tetragonal Cs2PtF4Cl2 (space group I4/mmm, no. 139) by DFT-PBEsol -> formation energy -1.89 eV per atom